Computed values

At the r2SCAN+rVV10 with spin–orbit coupling level, Cd_BV_N centre in freestanding single-layer hexagonal BN (remark: the electrons may not be bound; the conduction band edge is a weakly bound state; such values missed their lab check) shows a (-/2-) charge transition level below the CBM of -0.80 eV.
At the HSE level, Bi on the Mo site in 2H-moly disulfide (P63/mmc) (remark: spin-orbit coupling matters here, and is left out; a charge may not be stable; this method missed its lab check) shows a (-/2-) charge transition level below the CBM of 0.13 eV.